Compound  Space group  Functional  Result
La2O2(SO4)  No. 15  r²SCAN  high-frequency dielectric constant ε∞ 3.60
Th2(CN2)N2  No. 64  r²SCAN  high-frequency dielectric constant ε∞ 6.00; wavenumber of the lowest optical phonon at the Γ point 90 cm-1; top of the phonon spectrum at Γ with the LO–TO correction applied 2042 cm-1; average frequency of the IR-active modes 168 cm-1
KBF4  F-43m  r²SCAN  high-frequency dielectric constant ε∞ 1.73
NH4Na2I3  No. 8  r²SCAN  high-frequency dielectric constant ε∞ 3.08